DD-r2SCAN run on alpha-quartz SiO2 (P3221), P on O's site, net spin 1 μB at charge +2 and 2 μB at charge +1, in a metastable form at charge +1 (remark: it has rearranged away from the named sites; other motions may carry the capture; the carrier changes its orbital on the way; one vibration describes it poorly; such barriers missed their lab check, and real ones can be far lower) finished: activation barrier for capture of a hole at charge +1, Marcus model = 0.10 eV
detailed balance with unit sticking on rev-vdW-DF2 run on HI adsorbed on the (010) surface of ScSi with mixed Sc/Si termination (lattice parameters c < a < b) (remark: this method missed its lab check on binding energies) finished: log10 of the rate constant for desorption in s⁻¹ at 200 °C = 7.7, log10 of the rate constant for desorption in s⁻¹ at 300 °C = 8.9, log10 of the rate constant for desorption in s⁻¹ at 400 °C = 9.8
rev-vdW-DF2//r2SCAN+rVV10 run on octafluorocyclobutane adsorbed on bare Si0.5Ge0.5(100), with buckled dimers (p(2×2)), molecularly adsorbed at 0.82 per nm² (remark: the same calculation in r2SCAN+rVV10 missed its lab check; one random arrangement of the alloy) finished: energy of adsorption, negative when adsorption is favorable = -0.33 eV
optB88-vdW//r2SCAN+rVV10 run on pristine W(110), reaction Mo(C6H6)2 → Mo(C6H6)* + C6H6* at a full inhibitor layer of acetic acid (bound by AcOH → C2H3O2* + ½ H2; 7.4 per nm²), less one molecule per cell,, surface cell area 1.48 nm² (remark: not checked against measurements; a lower path may exist; a structure isn't fully relaxed; a surface atom is drawn up, over an unknown barrier; from a constrained structure, not a true saddle; the inhibitors move aside, over an unknown barrier) finished: apparent barrier (transition state vs. separated reactants) = 7.91 eV, increase in TS energy caused by the inhibitor, relative to the uninhibited surface, each at its best site = 10.68 eV
HISS run on alpha-aluminium oxide (R-3c, No. 167), Y on the Al site, total magnetic moment 1 μB for q = +1 and 0 μB for q = 0 (remark: such values missed their lab check) finished: effective vibrational energy ħΩ of the charge +1 state along the +1/0 configuration coordinate = 49 meV, relaxation energy in charge state 0, from the equilibrium geometry of charge state +1 = 1.91 eV, HR factor, q = 0, starting at the q = +1 geometry = 31, effective vibrational energy ħΩ of the charge 0 state along the +1/0 configuration coordinate = 55 meV, free-to-bound emission linewidth at 0 K (electron capture in charge state +1) = 0.80 eV
DFT-PBEsol run on Y-substituted wurtzite ZnO (cation-site fraction 8.33%) with compensating cation vacancies (cation-site fraction 4.17%), zero stress, one Zn42Y4O48 special quasirandom structure (SQS), single-domain (remark: not checked against measurements) finished: piezoelectric stress coefficient e31 = -0.78 C m⁻², piezoelectric stress coefficient e15 = -0.60 C m⁻², piezoelectric modulus e31,f of a laterally clamped film = -1.30 C m⁻²
transition-state theory on rev-vdW-DF2//r2SCAN+rVV10 run on (0001) surface of wurtzite CoO bearing 5.7 bridging OH groups per square nanometre, representing cobalt native oxide, reaction O-H* + Hf(OiPr)4 → O-Hf(OiPr)3* + iPrOH (Hf(OiPr)4 = tetraisopropoxohafnium), 10 Pa gas pressure, 1.40 nm² cell (remark: this method missed its lab check on sticking probabilities; includes a rearrangement of the surface; this method nearly closes the oxide's gap) finished: log10 of the net rate per site in s⁻¹ at 150 °C, ignoring competing reactions = 4.1, log10 of the net rate per site in s⁻¹ at 250 °C, ignoring competing reactions = 4.1, log10 of the net rate per site in s⁻¹ at 350 °C, ignoring competing reactions = 4.0, log10 of the net rate per site in s⁻¹ at 450 °C, ignoring competing reactions = 4.0
r2SCAN+rVV10 run on Al-substituted wurtzite ZnO (cation-site fraction 12.5%) with compensating cation vacancies (cation-site fraction 6.25%), zero stress, one Zn39Al6O48 special quasirandom structure (SQS), single-domain (remark: not checked against measurements) finished: C11 = 188 GPa, C12 = 111 GPa, C13 = 97 GPa, C33 = 187 GPa, C44 = 37 GPa
rev-vdW-DF2 run on pristine Ru(0001), band of the Ru-C stretch of CH bonded to two C and Ru (mixed with the skeletal bend at CH bonded to two C and Ru; the higher in wavenumber of 2 such; one mode per cell) at the reacting site after the step aniline → NHPh* + H* (aniline dissociates at a bond to H), 1.0 nm² surface cell (remark: the product may have lower forms) finished: mean bond distance of the stretching bonds = 2.159 Å
optB88-vdW//rev-vdW-DF2 run on the reaction CH3NC* → CH3N* + C* on Mo(321) (remark: not checked against measurements) finished: ΔE of reaction with adsorbates at infinite separation = -0.63 eV
ωB97M-V//ωB97X-D3(BJ) run on dissociation of gas-phase IrOBr⁺ into IrO⁺ and Br (remark: not checked against measurements) finished: fragmentation energy at 0 K = 2.86 eV
r2SCAN-D4//ωB97X-D3(BJ) run on gas-phase ion-pair formation e⁻ + Ru(chd)(CO)2 → Ru(CO)2⁻ + chd⁺ + e⁻, chd: 1,3-cyclohexadiene (remark: not checked against measurements) finished: 0 K thermochemical threshold energy = 9.04 eV
a collision-limit estimate on ωB97M(2)//PBE0-D3(BJ) run on gas-phase reaction Ir(EtCp)(C2H4)2 → Ir(C2H4)2 + EtCp (remark: not checked against measurements; far from the other functionals) finished: log₁₀ of the upper-bound high-pressure-limit rate coefficient in s⁻¹ at 200 °C = -23.8, log₁₀ of the upper-bound high-pressure-limit rate coefficient in s⁻¹ at 300 °C = -16.1, log₁₀ of the upper-bound high-pressure-limit rate coefficient in s⁻¹ at 400 °C = -10.7
rev-vdW-DF2//r2SCAN+rVV10 run on Si(100)-(2×1), with one H on each dimer atom, etch step (*Ge)2(*GeH)SiF + HF(g) → (*Ge)(*GeH)SiF2 + *GeH (HF breaking the Si-Ge back bond; Ge in place of three of the site's Si neighbours), 1.18 nm² cell (remark: not checked against measurements) finished: adsorption energy before reaction (negative if bound) = -0.32 eV, reaction energy from the separated reactants to the product = -0.63 eV
harmonic transition-state theory on r2SCAN+rVV10//rev-vdW-DF2 run on SiICH3* → SiCH3* + I* on the Si-terminated NbSi2(10-12) surface (remark: the same calculation in rev-vdW-DF2 missed its lab check on barriers) finished: log10 kf(200 °C) in s⁻¹ = 12.3, log10 kf(300 °C) in s⁻¹ = 12.4, log10 kf(400 °C) in s⁻¹ = 12.4, lg(k_rev/s⁻¹) at 300 °C, site-normalised, unit coverages = 3.3
harmonic transition-state theory on r2SCAN+rVV10//rev-vdW-DF2 run on the reaction H2O* + O* → 2 OH* on Si-terminated IrSi(011) (axes b < a < c) (remark: the same calculation in rev-vdW-DF2 missed its lab check on barriers) finished: log10(kf/s⁻¹) at 200 °C, per site at unit coverages = 12.0, log10(kf/s⁻¹) at 300 °C, per site at unit coverages = 12.1, log10(kf/s⁻¹) at 400 °C, per site at unit coverages = 12.1, lg(k_rev/s⁻¹) at 300 °C, site-normalised, unit coverages = -6.5
DFT-PBEsol run on ZnO, layered hexagonal, buckling suppressed by constraint, Cd dopant on 8.33% of cation sites, σ = 0, single SQS configuration, Zn44Cd4O48 (remark: not checked against measurements) finished: energy relative to the wurtzite phase = 117.4 meV per formula unit
scalar-relativistic r2SCAN run on O–Si pair (neutral atoms, isolated), lowest electronic state found, positive when Si carries the partial positive charge finished: permanent dipole moment (PDM) at R = 0.1 Å = 3.92 D, permanent dipole moment (PDM) at R = 0.125 Å = -1.04 D, permanent dipole moment (PDM) at R = 0.15 Å = -1.77 D, permanent dipole moment (PDM) at R = 0.2 Å = -2.14 D, permanent dipole moment (PDM) at R = 0.25 Å = -2.38 D, permanent dipole moment (PDM) at R = 0.3 Å = -3.03 D
r2SCAN+rVV10 run on Pca2_1 ZrO2 (011) slab in vacuum (4 cation layers), 1 by 2 cell, polar axis c, positive face gains and negative face loses 1 O²⁻ per 76 Å² cell, face names follow the film's polarization when cut (remark: not checked against measurements; the film left that phase as it relaxed, and what it became depends on the search) finished: interplanar spacing of cation planes 1 and 2, indexed from the surface the polarization points toward = 1.026 Å, interplanar spacing of cation planes 2 and 3, indexed from the surface the polarization points toward = 2.488 Å, interplanar spacing of cation planes 3 and 4, indexed from the surface the polarization points toward = 1.335 Å
HSE06 on r2SCAN geometries run on a-InGaZnO4, Ga atom (bonded to 3 O and 1 H; to 4 O without the defect; 1.71 Å from the defect) at an O vacancy holding one H (charge -1; as H on metal; the missing O was bonded to 1 Ga and 2 Zn; nearest metals Ga at 1.8 Å, Zn at 2.1 Å, In at 2.5 Å, Zn at 3.0 Å and Zn at 3.4 Å) (remark: such values missed their lab check; a learned potential made the glass; metals trap two of the electrons, and in HSE06 such forms are almost never as stable as charge +1; includes a lasting rearrangement of the glass) finished: quadrupole interaction constant C_Q of the ⁷¹Ga nucleus = -16.0 MHz
r2SCAN+rVV10//rev-vdW-DF2 run on the reaction Mo(N(CH3)2)2* → Mo(CH3NCH2)(N(CH3)2)* + H* on Si-terminated Mo3Si(110) (remark: the same calculation in rev-vdW-DF2 missed its lab check; the barrier may be too low, as DFT didn't follow the whole path) finished: activation energy (Ea) relative to the adsorbed reactant state = 1.01 eV
DD-PBE0 on HSE06 geometries run on wurtzite gallium(III) nitride (P63mc, No. 186), Sb on the N site, charge +2, spin 1, about C1 symmetry, nucleus: Ga with 3 N at 1.91 to 1.92 Å and 1 Sb at 2.44 Å, 2.44 Å from the atom with the most spin (remark: the ground state is unsure; the isotropic part lacks core polarization) finished: A_iso(⁶⁹Ga) = -36.8 MHz, b(⁶⁹Ga) (axial hf term, A∥ = a + 2b) = 2.23 MHz
ωB97X-D3(BJ) run on gaseous SnH(OMe)⁻, doublet, anion of: hydrido(methoxo)tin finished: center–ligand internuclear distance R(Sn–H) = 1.811 Å, Sn–O separation = 2.074 Å, H-Sn-O bond angle = 93 degrees
transition-state theory on optB88-vdW//r2SCAN+rVV10 run on amorphous TiO2 surface bearing 4.1 OH groups per nm², reaction O-H* + Hf(NMe2)4 → O-Hf(NMe2)3* + HNMe2 (Hf(NMe2)4 = tetrakis(dimethylamido)hafnium) at a full inhibitor layer of trimethoxy(propyl)silane (bound by Si(nPr)(OMe)3 + H* → SiC5H13O2* + CH4O; 2.0 per nm²), 10 Pa gas pressure, 1.46 nm² cell (remark: not checked against measurements; from a constrained structure, not a true saddle; one patch of a glass that a learned potential made; other bonds change too; the top may be a constrained point on the way into the layer; with estimated vibrations) finished: Arrhenius activation energy of the surface reaction starting from the adsorbed state at 250 °C = 0.62 eV, decadic logarithm of the rate coefficient in s⁻¹ for reaction out of the adsorbed state at 250 °C = 3.3, log kb (base 10, backward reaction, s⁻¹) at 250 °C = 0.7, log10 of the reaction probability at 250 °C = -5.1
LAK on r2SCAN geometries run on non-crystalline In–Ga–Zn oxide with [In]:[Ga]:[Zn] = 1:1:2, Zn atom (bonded to 5 O; to 4 O without the defect; 2.51 Å from the defect) at interstitial H (charge +1; as a hydroxyl; nearest metals In at 2.5 Å, Zn at 2.5 Å, Zn at 2.5 Å, Ga at 2.9 Å and In at 3.2 Å) (remark: such values missed their lab check; a learned potential made the glass) finished: C_Q (e²qQ/h) of ⁶⁷Zn = -19.7 MHz
rev-vdW-DF2//r2SCAN+rVV10 run on pristine Cu(111), reaction Hf(NMe2)4 → C8H23HfN4* + H* (by C-H scission; Hf(NMe2)4 = tetrakis(dimethylamido)hafnium) at a full inhibitor layer of CF3COOH (bound by CF3COOH → C2O2F3* + ½ H2; 6.1 per nm²), surface cell area 1.48 nm² (remark: not checked against measurements; a higher saddle may lie on the way; a surface atom is drawn up, over an unknown barrier; an unconfirmed saddle; the adsorbed precursor is ionized, so this holds only at about one per cell; the inhibitors move aside, over an unknown barrier) finished: reaction barrier from the adsorbed state = 3.29 eV
rev-vdW-DF2 run on the reaction CCHCHO* → CHCHC* + O* on Ir(111) (remark: this method missed its lab check) finished: activation energy (Ea) relative to the adsorbed reactant state = 1.51 eV
HSE06 + transition-state theory with a kT/h prefactor run on near-interface regular oxygen atom, a-SiO2 on a-InGaZnO4, model no. 2, 0.5 Å into the amorphous InGaZnO4 from interface 1, total charge +1, reaction: O-H → H on another O, sought towards the channel's middle (remark: one path at one site in one model; an end point may not be fully relaxed; may include a change elsewhere in the stack; not checked against measurements) finished: zero-point-corrected log10 of the reverse reaction rate in s⁻¹ at 125 °C = 9.0, zero-point-corrected log10 of the reverse reaction rate in s⁻¹ at 400 °C = 10.9
r2SCAN+rVV10 run on vacuum-separated HfO2 (001) slab containing 3 cation planes and constructed from the tetragonal structure (space group P42/nmc), 3.6 x 3.6 x 5.2 Å reference cell for hkl, uncovered surfaces, symmetry kept fixed (remark: not checked against measurements; keeps its phase only while its symmetry is held) finished: CN_eff (cation layer 1 from the surface, two-face average) = 4.5, CN_eff (cation layer 2 from the surface, two-face average) = 5.2
optB88-vdW//rev-vdW-DF2 run on CH3OH* dissociation to CH3* + OH* over the Ru/Si-terminated CsCl-type RuSi(110) slab (remark: not checked against measurements) finished: ΔE of reaction with adsorbates at infinite separation = -0.51 eV
r2SCAN+rVV10 run on Hf0.5Zr0.5O2:(Ta,N) in the polar Pca2₁ phase, 3.12% cation-site Ta and 1.56% anion-site N, zero external stress, single Zr16Hf15TaO63N SQS cell, concerted ferroelectric switching via tetragonal geometry finished: average volume per cation in the transition-state structure = 33.53 Å^3, calculated energy gap (at the transition state) = 4.27 eV
PBE0-D3(BJ)//ωB97X-D3(BJ) run on the gas-phase dissociation Sn(nBu)Cl3 → SnCl3 + nBu (remark: not checked against measurements) finished: bond strength (BDE, 0 K) = 2.73 eV